Simulation summary

Pt at the Σ5 symmetric tilt grain boundary on the (210) plane with [001] tilt axis in fcc Rh, substituting on the most compressed Rh site, one solute atom per 0.81 nm²
functional: r2SCAN
remark: this method missed its lab check
energy of the segregated solute minus that of the solute on a substitutional site in bulk Rh: 0.00 eV